First-principles data

## Si, pair made of a substitutional Pt dopant and O at an interstitial site (Pt(Si)–Oᵢ), charge +1, Cs symmetry, local vibrational mode: the 2nd highest of 2, mostly of atoms other than the defect's O
RPBE at r²SCAN's lattice results
harmonic wavenumber (64-site cell, one k-point): 580 cm-1

## Σ51 (117)[1-10] symmetric tilt grain boundary in fcc Rh
LAK + Landauer transport results
remark: the same calculation in r2SCAN missed its lab check
specific resistance: 0.391 fΩ m²
mean electron reflection probability: 48.4 %
Landauer conductance per area: 1.238 ×10¹⁵ S/m²

## pre-reactive complex for HfI₄ + Si(OH)(NH₂)₃ → Hf(OSi(NH₂)₃)I3 + HI (gas phase), singlet; second reactant: a molecular model of a silanol on nitride; surface modeled: silicon nitride
ωB97X-D3(BJ) results
Hf-I distance (bond that the reaction breaks): 2.69 Å
Hf-I Mayer bond order (bond that the reaction breaks): 1.15
H-O distance (bond that the reaction breaks): 0.96 Å
H-O Mayer bond order (bond that the reaction breaks): 0.91
Hf-O distance (bond that the reaction forms): 2.28 Å
Hf-O Mayer bond order (bond that the reaction forms): 0.35

## the aqueous equilibrium [Sn(H2O)5]²⁺ + C2H2N3⁻ ⇌ [Sn(C2H3N3)(OH)(H2O)2]⁺ + 2 H2O, ligand, in any protonation state: 1,2,4-triazole
LC-ωPBE-D3(BJ)/SMD//B3LYP-D4 with no outer waters results
remark: the same calculation in ωB97M-V/SMD missed its lab check; the method's mean absolute error on like measurements is 8.8 log units
log10 of the binding constant at 25 °C: 18.2

## Ca/W co-substituted Pca2₁ ZrO₂ (Ca on 6.25% of cation sites, W on 6.25% of cation sites), zero pressure, one Zr₂₈Ca₂W₂O₆₄ SQS
r²SCAN+rVV10 results
remark: not checked against measurements
Hill bulk modulus: 192 GPa
Hill shear modulus: 100 GPa

## a-InZnO (In:Zn = 1:5), O atom (bonded to 3 Zn; to 4 Zn without the defect; 2.60 Å from the defect) at interstitial H (charge +1; as a hydroxyl; nearest metals Zn at 2.3 Å, Zn at 2.4 Å, Zn at 2.4 Å, Zn at 2.5 Å and Zn at 2.9 Å)
r2SCAN results
remark: such values missed their lab check; a learned potential made the glass; includes a lasting rearrangement of the glass
quadrupole coupling C_Q of ¹⁷O: -2.50 MHz
field-gradient asymmetry η: 0.59

## formation of the Zn(NC₄H₈)⁺/Cl⁻ ion pair in electron collisions with free ZnCl(NC₄H₈) molecules, ligand: pyrrolidino
B2GP-PLYP-D3(BJ)//ωB97X-D3(BJ) results
remark: not checked against measurements
thermochemical threshold energy at 0 K: 8.03 eV

## excess Ru atom in non-crystalline Nb₂O₅, mean of per-cell minimum-energy sites
PBEsol on r²SCAN geometries results
remark: not checked against measurements; a learned potential made the glass; this method may prefer other sites; charge or spin leaves the guest in some cells
transition level above valence band (+1/0): 2.43 eV

## gas-phase reaction Al(CH3CH(CH2)CH3)2(hfac) → Al(CH3CH(CH2)CH3)(hfac)(CH3) + CH3CHCH2, hfac: hexafluoroacetylacetonate
ωB97M(2)//PBE0-D3(BJ) results
remark: the same calculation in ωB97M-V missed its lab check on main-group barriers
activation enthalpy at 298 K (one step): 232.1 kJ/mol

## gaseous InMe(nBu), name: butyl(methyl)indium
binary-encounter-Bethe (BEB) theory on Hartree-Fock orbitals with an ωB97M-V threshold results
remark: not checked against measurements
peak total electron-impact ionization cross section: 18.3 Å²
electron energy at the peak of the ionization cross section: 72 eV

## silanol-terminated SiO₂ (α-cristobalite, (101) face) with 4.9 single ≡Si–OH sites per nm², O atom (in BCl3HHfO2; bonded to H, B and Hf) of the adsorbed product of the step B-O-H* + HfCl4 → B-O-HfCl3* + HCl (earlier: BCl3 binds at O-H and loses Cl as HCl, then H2O replaces the grafted group's Cl with OH, releasing HCl (twice)), adsorption density 0.61 nm⁻²
PBEsol ΔSCF on r²SCAN+rVV10 geometries results
remark: not checked against measurements; the product may have lower forms
core-level O 1s binding-energy shift (relative to O bonded to 2 H in gaseous H2O): -0.50 eV

## intermediate in the aqueous cleavage of the Si-O bond of Si(OH)3-OH by F⁻, 3 further explicit waters, etchant at 1 mol/L, associative path; at this point: adduct
B3LYP-D4/C-PCM results
Si-O distance (bond to the leaving group): 1.742 Å
Si-F distance (new bond): 1.768 Å
angle between the new bond and the bond to the leaving group: 178 degrees

## indium gallium zinc oxide (InGaZnO₄) (P2/m, No. 10), N-for-O substitution (N(O)), Ga and Zn ordered in rows, charge -1, Cs symmetry, local vibrational mode: the highest of 2
r2SCAN results
remark: its lab check passed, but had no case like this
isotope shift of the harmonic wavenumber (¹⁵N in place of ¹⁴N at the defect's N): -20.0 cm-1

## one oxygen atom introduced into the amorphous Ru₃₇Ta₃₇N₂₆ structure, in one cell, at the highest saddle of the easiest endless path, with nearby atoms Ta 1.97, Ta 1.97, Ru 2.18 Å away
r2SCAN results
remark: a learned potential made the glass
imaginary vibrational frequency of O in the fixed host (lowest of three modes): 190 cm⁻¹
vibrational frequency of O in the fixed host (middle of three modes): 388 cm⁻¹
vibrational frequency of O in the fixed host (highest of three modes): 694 cm⁻¹

## cadmoselite (CdSe), Si-for-Se substitution (Si(Se))
r²SCAN+rVV10 results
Bader charge of the Si atom (defect charge +4): 0.86 e
Bader charge of the Si atom (defect charge +3): 0.75 e
Bader charge of the Si atom (defect charge +2): 0.63 e
Bader charge of the Si atom (defect charge -1): -0.27 e

## amorphous HfO2 with 6.7 OH per nm², reaction [C4H10O3Si]H* + HfCp(NMe2)3 → [C4H10O3Si]Hf(C5H5)(NMe2)2* + HNMe2 (HfCp(NMe2)3 = (cyclopentadienyl)tris(dimethylamido)hafnium) at a full inhibitor layer of butyltrihydroxysilane (bound by Si(nBu)(OH)3 + OH* → SiC4H11O3* + H2O; 4.2 per nm²), less one molecule per cell,, 1.19 nm² cell
rev-vdW-DF2//r²SCAN+rVV10 results
remark: not checked against measurements; an unconfirmed saddle; one patch of a glass that a learned potential made; the reference layer relaxed to a lower form
transition-state energy (relative to the separated reactants): -0.61 eV
activation barrier (from the adsorbed state): 0.17 eV